PtCs5O2Se in P4/mmm by r2SCAN+rVV10 => distance to the next valence band of its spin 0.24 eV
RhSc6O12 in R-3 by r2SCAN => distance to the next valence band of its spin 0.00 eV
VSnCl6 in P-31c by r2SCAN+U+rVV10 => distance to the next valence band of its spin 0.00 eV
Na3NiAsO7C in P21/m by r2SCAN+U => distance to the next valence band of its spin 0.02 eV
InMnO3 in P63/mmc by r2SCAN+U => distance to the next valence band of its spin 0.00 eV
MnFeO3 in Ibca by r2SCAN+U => distance to the next valence band of its spin 0.07 eV
Ti2LaCaO6 in P2 by r2SCAN+U => distance to the next valence band of its spin 0.00 eV
MnNa6Br8 in Fm-3m by r2SCAN+U+rVV10 => distance to the next valence band of its spin 0.08 eV
OsCa2Li3O6 in C2/m by r2SCAN => distance to the next valence band of its spin 0.00 eV
Mg5AgO6 in C2/m by r2SCAN => distance to the next valence band of its spin 0.00 eV
Ga2FeF9 in P-3m1 by r2SCAN+U => distance to the next valence band of its spin 0.21 eV
NaCmCl4 in P-1 by r2SCAN+rVV10 => distance to the next valence band of its spin 0.04 eV
Na2Mn2S3 in C2/c by r2SCAN => distance to the next valence band of its spin 0.00 eV
CoZnTl2F6 in Fm-3m by r2SCAN+U => distance to the next valence band of its spin 0.00 eV
NiZnP4O12 in C2/c by r2SCAN+U => distance to the next valence band of its spin 0.02 eV
PuLi2RbBr6 in R3 by r2SCAN+rVV10 => distance to the next valence band of its spin 0.12 eV, distance to the valence top of the other spin 1.47 eV